At the harmonic transition-state theory on rev-vdW-DF2 level, the cleavage of NH3* into NH2* and H* on the (111) face of iridium predosed with 2.5 Me-amd per square nanometre (1.61 nm² cell, Me-amd: N,N'-dimethylacetamidinate) (remark: this method missed its lab check on clean surfaces' barriers) shows a log10 of the forward rate coefficient in s⁻¹ at 200 °C of 3.8, a log10 of the forward rate coefficient in s⁻¹ at 300 °C of 5.5, a log10 of the forward rate coefficient in s⁻¹ at 400 °C of 6.6 and a log10 k_b (s⁻¹ per site, unit coverages) at 300 °C of 6.1.

At the harmonic transition-state theory on r2SCAN+rVV10//rev-vdW-DF2 level, the decomposition of CH3C(CH2)NCHCH* into CH2C(CH2)NCHCH* and H* over Ni/Si-terminated NiSi(010) (lattice constants ordered b < a < c) (remark: the same calculation in rev-vdW-DF2 missed its lab check on barriers) shows a log10 of the forward rate coefficient in s⁻¹ at 200 °C of 5.7, a log10 of the forward rate coefficient in s⁻¹ at 300 °C of 6.9, a log10 of the forward rate coefficient in s⁻¹ at 400 °C of 7.7 and a log10 k_b (s⁻¹ per site, unit coverages) at 300 °C of 4.0.